Calculated properties

B3 (zinc blende) Al0.67Sc0.33N substitutionally doped with 2.08 cation% Mg and 2.08 anion% O, unstressed, disorder represented by a single Al31Sc16MgN47O quasirandom cell
functional: r2SCAN+rVV10
remark: not checked against measurements
lattice constant a: 4.535 Å

gallium(III) phosphide, interstitial aluminum (Al_{i}) diffusion, path: the lowest for long-range travel, charge +3
functional: PBEsol
remark: not checked against measurements
migration barrier: 1.07 eV
migration volume (positive if pressure raises the barrier): 1.3 Å³
slope of the migration barrier with tensile biaxial strain in the (001) plane: -7 meV/%
slope of the migration barrier with tensile strain under uniaxial stress along [110] (minimum over orientations): -11 meV/%
slope of the migration barrier with tensile strain under uniaxial stress along [110] (maximum over orientations): 4 meV/%

amorphous multicomponent oxide with In, Ga and Zn cations in a mole ratio of 5:1:3, Zn atom (bonded to 4 O; 3.68 Å from the defect) at an O vacancy (charge 0; the missing O was bonded to 2 In, 1 Ga and 1 Zn; nearest metals Ga at 1.8 Å, In at 2.1 Å, In at 2.1 Å, Zn at 2.5 Å and Ga at 3.5 Å)
functional: LAK on r2SCAN geometries
remark: such values missed their lab check; a learned potential made the glass; the sign means little, as η is near 1
quadrupole coupling C_Q of ⁶⁷Zn: 16.8 MHz

bare NiAl(110) following nitrogen adsorption, 1.1 × 10¹⁴ cm⁻² N added, reaction N(g) → N(surface), simulation cell with a 0.92 nm² cross-section parallel to the surface
functional: RPBE//r2SCAN+rVV10
remark: r2SCAN+rVV10 missed its lab check
mean reaction energy (from zero up to this coverage): -4.85 eV

wurtzite-structure Al0.83Sc0.17N with 6.25% anion-site occupancy by oxygen and 2.08% charge-compensating metal-site vacancies, fully relaxed, single Al39Sc8N45O3 SQS, single domain
functional: PBEsol
remark: not checked against measurements
piezoelectric constant e33: 2.33 C/m²
piezoelectric constant e31: -0.69 C/m²
piezoelectric constant e15: -0.29 C/m²
piezoelectric constant e31,f of a clamped film: -1.84 C/m²

monoclinic hafnia [P2_1/c], V_{O}–Nb_{Hf} center, 4-fold Hf-coordinated O site, mean distance 2.20 Å, total magnetic moment 0 μB for q = +1 and 1 μB for q = 0
functional: DD-r2SCAN
remark: such values missed their lab check
emission width at 0 K (electron capture at charge +1): 0.50 eV

amorphous multicomponent oxide with In, Ga and Zn cations in a mole ratio of 3:1:1, O atom (of a hydroxyl; neighbours In at 2.13 Å (which has 6 O), In at 2.18 Å (6 O), In at 2.25 Å (6 O); H at 0.975 Å; 0.98 Å from the defect) at interstitial H (charge +1; as a hydroxyl; nearest metals In at 2.4 Å, In at 2.5 Å, In at 2.6 Å, Ga at 3.1 Å and In at 3.1 Å), broadening width 1 eV, energies corrected to reproduce the experimental peak in ZnO
functional: r2SCAN with a full core hole
remark: such values missed their lab check; a learned potential made the glass
onset of the O K-edge absorption (where the cross-section reaches 0.25 Mb): 534.00 eV
centroid of the O K-edge absorption (over 528 to 548 eV): 539.43 eV
peak energy of the O K-edge absorption (1st of 2 peaks): 536.1 eV
peak energy of the O K-edge absorption (2nd of 2 peaks): 539.5 eV

aluminum nitride, Be_{Al}–B_{Al} center, charge -1, C1 symmetry, atom: the defect's Be, with 4 N as neighbours
functional: r²SCAN
on-site force constant (stiffest axis, with all other atoms held): 10.8 eV/Å²
on-site force constant (middle axis, with all other atoms held): 9.76 eV/Å²
on-site force constant (softest axis, with all other atoms held): 6.46 eV/Å²

copper [Fm-3m], hafnium diffusion by exchange with a vacancy, replacing copper, with a copper-site vacancy as its partner
functional: r²SCAN
remark: this method missed its lab check on differences between solutes
activation energy of diffusion with equilibrium vacancies: 1.63 eV
activation energy of diffusion at a fixed vacancy concentration: 0.47 eV

bulk GaN (P63mc) in which selenium occupies 2.78% of the nitrogen positions (impurity density 1.2×10²¹ cm⁻³), neutral dopants in a periodic supercell, undoped r2SCAN lattice parameters, without SOC
functional: r²SCAN
remark: the same calculation in HSE06 missed its lab check
computed change in the band gap (undoped host with as many electrons in jellium): -0.023 eV
rise of the absorption edge (undoped host with as many electrons in jellium): 1.509 eV
optical effective mass (undoped host with as many electrons in jellium): 0.462 m_e
unscreened plasma energy (undoped host with as many electrons in jellium): 1.91 eV

bare W(110) surface relative to amorphous SiO2 with 4.1 OH nm⁻², initial uptake of HfCl4 after the inhibitor benzotriazole (100 Pa; a layer with a one-molecule gap in each cell wherever it stays), 10 Pa precursor partial pressure
functional: transition-state theory on rev-vdW-DF2//r2SCAN+rVV10 (no better than guessing on published processes)
remark: this method missed its lab check on sticking probabilities; first steps on ideal surfaces, not a film's selectivity; one patch of a glass that a learned potential made; the slab has a lower form; this approach missed its lab check on selectivity; uptake on SiO2 may be too low; uptake on W(110) may be too high
log10 of the uptake rate on W(110) over that on SiO2 (250 °C): 3.8
log10 of the uptake rate on W(110) over that on SiO2 (350 °C): 3.8

zinc(II) oxide [P6_3mc], I2 stacking fault on (0001), normal strain of +3% across the plane (positive = tensile), σ⊥ held at the resulting value and its work included, one per 48 Å in a periodic cell
functional: TASK on r2SCAN geometries
remark: not checked against measurements
computed band gap narrowing: 0.050 eV
valence band edge relative to the perfect crystal's: 0.026 eV
conduction band edge relative to the perfect crystal's: -0.024 eV